formula, symmetry, theory, remark, result
K3HoOs2O9, P-3m1, HSE, 4f moments left out, largest absolute integrated magnetization in any Os atomic sphere 0.69 μB
Cr5O2(PO4)2, P-1, HSE, -, largest absolute integrated magnetization in any Cr atomic sphere 3.07 μB
Sr2La2Cr3MoO12, C2/m, HSE, -, largest absolute integrated magnetization in any Cr atomic sphere 2.40 μB; largest absolute integrated magnetization in any Mo atomic sphere 0.47 μB
Ni2ScTaO6, R3, HSE, -, largest absolute integrated magnetization in any Ni atomic sphere 1.70 μB
Li3Cu4CrO8, C2/m, HSE, -, largest absolute integrated magnetization in any Cr atomic sphere 2.32 μB; largest absolute integrated magnetization in any Cu atomic sphere 0.82 μB
Y2MgCrO6, P-1, HSE, -, largest absolute integrated magnetization in any Cr atomic sphere 1.67 μB
Rb2TiOs3O12, C2, HSE, -, largest absolute integrated magnetization in any Os atomic sphere 1.13 μB; largest absolute integrated magnetization in any O atomic sphere 0.15 μB
CuZnP2O7, P21/c, HSE, -, largest absolute integrated magnetization in any Cu atomic sphere 0.79 μB
MnInVF6, C2, HSE, -, largest absolute integrated magnetization in any Mn atomic sphere 4.27 μB; largest absolute integrated magnetization in any V atomic sphere 1.54 μB
CsCuNiF5, Imma, HSE, -, largest absolute integrated magnetization in any Ni atomic sphere 1.76 μB; largest absolute integrated magnetization in any Cu atomic sphere 0.78 μB
Sr2Ti2O5, C2/m, HSE, -, largest absolute integrated magnetization in any Ti atomic sphere 0.53 μB
CoMnCr2O6, R3, HSE, -, largest absolute integrated magnetization in any Mn atomic sphere 2.72 μB; largest absolute integrated magnetization in any Co atomic sphere 2.55 μB; largest absolute integrated magnetization in any Cr atomic sphere 2.47 μB
La2MnO6, C2/c, HSE, -, largest absolute integrated magnetization in any Mn atomic sphere 0.86 μB
Ho3ReO7, C2221, HSE, 4f moments left out, largest absolute integrated magnetization in any Re atomic sphere 0.87 μB
LiAgIrF6, C2/c, HSE, -, largest absolute integrated magnetization in any Ir atomic sphere 0.53 μB
Sr2CoPtO6, P-1, HSE, -, largest absolute integrated magnetization in any Co atomic sphere 3.02 μB; largest absolute integrated magnetization in any Pt atomic sphere 0.45 μB; largest absolute integrated magnetization in any O atomic sphere 0.21 μB